β-molybdenum disilicide [P6$_2$22, #180], Si-site H
functional: r2SCAN
remark: this charge state isn't settled
minimum H–Mo interatomic distance in charge state -3: 1.86 Å
H dopant offset from the lattice site at q = -3: 1.16 Å